Simulation summary

V3Te4(110) in C2/m, outermost layer Te, subsurface V and Te by r²SCAN → E_vac − EF 5.00 eV
La7GaBi2N2(001) in I4/mmm, outermost layer La, subsurface Bi by r²SCAN+rVV10 → E_vac − EF 2.64 eV
Cu2ScO4(211) in I41/a, outermost layer O, subsurface Cu by r²SCAN → E_vac − EF 5.64 eV
AgMgSn2Te4(001) in P2/m, outermost layer half a plane of MgSn, subsurface Te by r²SCAN+rVV10 → E_vac − EF 4.70 eV